Simulation summary

| formula | symmetry | case | method | remark | result |
|---|---|---|---|---|---|
| the reaction CCHCHCHCH(C)O* → CCHCCHCH(C)O* + H* on Ru(10-15) | - | - | RPBE//rev-vdW-DF2 | not checked against measurements | reaction energy (each species adsorbed separately) 0.57 eV |
| outward diffusion of B at the Al-terminated Al3Ta(110) surface | - | 1.4 B atoms/nm², from its most stable site 2.15 to 5 Å deep to that up to 2.15 Å deep | RPBE on rescaled rev-vdW-DF2 geometries | not checked against measurements | overall barrier (without zero-point energy) 2.20 eV |
| 3C-silicon carbide | F-43m, No. 216 | carbon-site scandium (Sc_C), q = +3, Sc relaxed off-site to a vacancy–interstitial-like geometry, no electron–phonon scattering, defect density 1e20 cm⁻³ | PBEsol (partly with r²SCAN force constants) + T-matrix and Boltzmann transport | the same calculation in r2SCAN missed its lab check on dopants that give free carriers; the defect's scattering is probably a little low; from a small supercell, whose images affect the defect strongly | lattice thermal conductivity at 300 K (free paths limited by boundaries to 20 nm) 25.5 W/(m K); lattice thermal conductivity at 300 K (free paths limited by boundaries to 100 nm) 49.2 W/(m K); lattice thermal conductivity at 300 K (free paths limited by boundaries to 1000 nm) 73.9 W/(m K) |
| amorphous InGaZnO4 of low density (5.24 g/cm³) | - | O atom (bonded to 3 In; 3.94 Å from the defect) at an O vacancy (charge +2; the missing O was bonded to 1 In and 2 Zn; nearest metals Zn at 2.2 Å, In at 2.4 Å, Zn at 3.0 Å, Ga at 3.1 Å and Ga at 3.2 Å) | DFT-r2SCAN | such values missed their lab check; a learned potential made the glass | quadrupole coupling C_Q of ¹⁷O 5.06 MHz; field-gradient asymmetry η 0.54 |
| *MoBr2 → *MoBr + *Br on t-MoSi2(112) (tetragonal phase, Si-terminated) | - | - | RPBE//rev-vdW-DF2 | this method puts whole depositions too far uphill | reaction energy (each species adsorbed separately) -0.21 eV |
| two-atom system of uncharged F and Ir in free space | - | head-on impact, CM-frame energies, lowest electronic state obtained | scalar-relativistic ωB97M-V | not checked against measurements; lacks spin-orbit coupling, which matters here | distance of closest approach (at 1 eV) 1.433 Å; distance of closest approach (at 3 eV) 1.385 Å; distance of closest approach (at 10 eV) 1.278 Å; distance of closest approach (at 30 eV) 1.123 Å; distance of closest approach (at 100 eV) 0.907 Å; distance of closest approach (at 300 eV) 0.703 Å |
| unmodified cobalt (0001) | - | ordered monolayer of the phosphonic acid C2H7O3P (R-PO(OH)2 → RPO3H* + ½ H2, R = ethyl), molecular coverage 4.76 nm⁻², 1 per periodic cell | optB88-vdW on rev-vdW-DF2 geometries | not checked against measurements | reaction energy per molecule (from the uncoated surface and the gas, negative if favourable) -2.02 eV |
| V2B3 | Cmcm, No. 63 | - | rev-vdW-DF2 | - | highest phonon frequency, without LO-TO splitting 925 cm-1; zero-point energy 0.094 eV/atom; vibrational entropy at 298 K per mole of formula units 55.3 J/(mol K) |
| the aqueous cleavage of the B-O bond of [B(OH)3-OSiH3]⁻ (a cluster model of borosilicate glass) by acid hydrolysis with H3O⁺ | - | 3 further explicit waters, etchant at 1 mol/L, dissociative path | DLPNO-CCSD(T)/CBS//B3LYP-D4 plus ωB97M-V/SMD solvation | this method missed its lab check | Gibbs energy of the reactant complex relative to the separated reactants (25 °C) -21.8 kJ/mol; Gibbs energy of the first transition state relative to the separated reactants (B-O breaks, 25 °C) 2.7 kJ/mol; Gibbs energy of the intermediate relative to the separated reactants (with the bond broken and nothing in its place, 25 °C) -39.1 kJ/mol; Gibbs energy of the second transition state relative to the separated reactants (B-O forms, 25 °C) -3.8 kJ/mol; Gibbs energy of the product complex relative to the separated reactants (25 °C) -7.2 kJ/mol |
| clean (001) surface of monoclinic HfO2 | - | ordered monolayer of the carboxylic acid C11H5F17O2 (R-COOH → RCOO* + H*, R = 1H,1H,2H,2H-perfluorodecyl, H* on a surface anion), molecular coverage 1.9 nm⁻², 1 per periodic cell | rev-vdW-DF2 | this kind of calculation missed its lab check; includes a rearrangement of the surface | monolayer thickness (from the uncoated surface's top atom to the molecules', not counting H) 8.6 Å |
| diamond (carbon) | - | germanium interstitial migration, path: the lowest for long-range travel, charge +2 | DFT-PBEsol | - | migration barrier 4.87 eV |
| Si(100)-(2×1), with one H on each dimer atom | - | etch step (*Si)2(*SiH)CH + H2O2(g) → (*Si)2CH(OH) + *SiH(OH) (H2O2 breaking the C-Si dimer bond; C in place of the reacting Si atom), 1.18 nm² cell | rev-vdW-DF2//r²SCAN+rVV10 | not checked against measurements | reaction energy (from the separated reactants to the product) -3.82 eV |